Simulation summary

* W at the Σ13 (431)[-111] symmetric tilt grain boundary in fcc Cu, 1.02 solute atoms per nm²: RPBE (remark: the same calculation in r2SCAN missed its lab check) segregation energy from its most stable site in bulk Cu (negative if bound) (most stable site) -0.26 eV
* H diffusion along the coincidence interface of Cu(111) with two sheets of graphene, matched at 12:13 surface cells, rotated by 16.1°, graphene strained by -1.5% and -1.5%: r2SCAN+rVV10 (remark: the same calculation in r2SCAN missed its lab check; an idealized interface) segregation energy from its most stable site in bulk Cu (negative if bound) -0.68 eV
* S diffusion along the coincidence interface of Cu(111) with C-terminated 3C-SiC(-1-1-1), matched at 13:9 surface cells, rotated by 13.9°, SiC strained by -1.4% and -1.4%: RPBE (remark: the same calculation in r2SCAN missed its lab check; an idealized interface) segregation energy from its most stable site in bulk Cu (negative if bound) -0.96 eV
* S diffusion along the coincidence interface of Cu(111) with bcc Ta(110), matched at 14:10 surface cells, rotated by 10.2°, Ta strained by 3.1% and -2.7%: r2SCAN meta-GGA (remark: this method missed its lab check; an idealized interface) segregation energy from its most stable site in bulk Cu (negative if bound) -1.47 eV
* C diffusion along the coincidence interface of Cu(111) with two sheets of 2H-MoS2, matched at 19:12 surface cells, rotated by 6.6°, MoS2 strained by -0.2% and -0.2%: rev-vdW-DF2 (remark: the same calculation in r2SCAN missed its lab check; an idealized interface) segregation energy from its most stable site in bulk Cu (negative if bound) -0.21 eV